{"compound": "PbCdGeS4", "space_group": "I-4", "method": "r²SCAN+rVV10", "magnetization M [μB per atom]": 0.00}
{"compound": "InTe", "space_group": "P63/mmc", "method": "HSE06", "ΔE_f [eV per atom]": -0.46, "experiment": "InTe (I4/mcm): formation enthalpy = -17.2 kcal/mol (298 K)"}
{"compound": "LiSr2Ge3", "space_group": "Fmmm", "method": "r2SCAN", "hyperbolic window width ΔE [eV]": 0.00, "chroma": 1, "CIE L*": 69, "CIE a*": 1, "CIELAB b*": -1, "solar absorptance of a flat surface [%]": 61}
{"compound": "RaHBr", "space_group": "P4/nmm", "method": "HSE06", "calculated bandgap [eV]": 4.44}